MgZnBi4Se8 [R3m], on the lattice of MgZnIn4Se8
functional: r2SCAN50
calculated band gap: 2.14 eV

CuCN [R3m]
functional: r2SCAN+D3(BJ)
calculated band gap: 2.35 eV

Ga2AlB2As5 [R3m], R3m order with 10% unlike pairs
functional: r2SCAN meta-GGA
calculated band gap: 0.30 eV

Al4B3P3As4 [R3m]
functional: revPBE0
calculated band gap: 2.02 eV

Ca2RbCsAs2 [P4mm]
functional: HSE06 hybrid DFT
calculated band gap: 1.97 eV

HfNbSnS6 [P312]
functional: r2SCAN+D3(BJ)
calculated band gap: 0.00 eV

rock-salt NaCl [Fm-3m]
functional: r2SCAN meta-GGA
calculated band gap: 6.06 eV
expt.: band gap = 8.97 eV

Sc8AlInBi2N4 [Imm2], +2% biaxial strain in the (001) plane
functional: HSE06 hybrid DFT
calculated band gap: 0.00 eV